First-principles data

Calculations on an O atom (bonded to 1 In, 2 Ga and 1 Zn; 3.08 Å from the defect) at interstitial H (charge -1; as H on metal; nearest metals Ga at 1.6 Å, Zn at 3.0 Å, In at 3.0 Å, Zn at 3.1 Å and Ga at 3.2 Å) in non-crystalline InGaZnO4 formed by cooling at 270 kelvin per picosecond with LAK on r2SCAN geometries (remark: such values missed their lab check; a learned potential made the glass; usually not the lowest form at this charge; includes a lasting rearrangement of the glass) yield a quadrupole coupling C_Q of ¹⁷O of -3.47 MHz.